Computed values

[DFT-r2SCAN] GaMnInF6 (No. 149), (11-20) slab, 10.9 Å film: max. atomic spin moment ms = 4.419 μB
[DFT-HSE06] Sr2KCsSTe2 (No. 8): E_f = -1.53 eV per atom
[PET-OMat-S (machine-learned potential)] TbAl2 (Fd-3m), In substituting for Al, 1 in 16: energy of substitution = 0.38 eV
[DFT-PBEsol] UCoAl (P-62m), Si substituting for Al, 1 in 9: lattice parameter a = 6.435 angstrom, c lattice constant = 3.970 angstrom, ⟨d⟩ from the doped site to its 12 NNs = 2.758 angstrom, per-atom volume change ΔV/V0 = -0.495 %